Simulation summary

- MgO in Fm-3m, under biaxial strain of -2.4% in the (111) plane: PBE lowest optical phonon at the zone centre (negative if imaginary) 408.0 cm⁻¹, mean electronic relative permittivity 3.116, long-wavelength refractive index (mean over directions) 1.765, birefringence (extraordinary less ordinary index) 0.014; vs measured: unstrained MgO (Fm-3m): electronic permittivity = 2.95 (table mostly at 300 K), refractive index = 1.74 (mean index)
- LiTlIn2C2 in P-6m2: r2SCAN lowest optical phonon at the zone centre (negative if imaginary) 22.34 cm⁻¹
- O3-NaRhO2, under biaxial strain of +1.5% in the (0001) plane: PBEsol lowest optical phonon at the zone centre (negative if imaginary) 170.2 cm⁻¹, mean electronic relative permittivity 7.010, long-wavelength refractive index (mean over directions) 2.648
- Bi2RuFeO6 in R3: PET-OMat-S (machine-learned potential) lowest optical phonon at the zone centre (negative if imaginary) 84.21 cm⁻¹
- Ta2CP in P6_3/mmc: PET-OMAD-S (machine-learned potential) lowest optical phonon at the zone centre (negative if imaginary) 89.84 cm⁻¹
- Fe2CoPt5Ni2 in P4mm: EAM (force field) lowest optical phonon at the zone centre (negative if imaginary) 41.42 cm⁻¹
- InGaPAs in Pmm2, under biaxial strain of +0.5% in the (100) plane: PBE lowest optical phonon at the zone centre (negative if imaginary) 61.55 cm⁻¹
- zincblende CuCl in F-43m, under biaxial strain of +1.5% in the (110) plane: GFN1-xTB (tight binding) lowest optical phonon at the zone centre (negative if imaginary) 210.3 cm⁻¹
- orthorhombic tridymite (SiO2) in C222_1: PBEsol lowest optical phonon at the zone centre (negative if imaginary) 44.81 cm⁻¹, mean electronic relative permittivity 2.215, long-wavelength refractive index (mean over directions) 1.488; vs measured: SiO2 (amorphous, fused quartz): refractive index = 1.46 (visible); SiO2 (phase not stated): electronic permittivity = 2.3 (from n squared)
- GeSi3 in P-6m2, biaxially strained by +1.5% in the (11-20) plane, cell otherwise fixed: PBEsol lowest optical phonon at the zone centre (negative if imaginary) 66.93 cm⁻¹
- CoPtAgAl in F-43m, on the lattice of RuPtAgAl: PET-OMat-S (machine-learned potential) lowest optical phonon at the zone centre (negative if imaginary) 110.9 cm⁻¹
- Pb2SnNbO6 in P4/mmm: SevenNet-l3i5 (machine-learned potential) lowest optical phonon at the zone centre (negative if imaginary) -67.03 cm⁻¹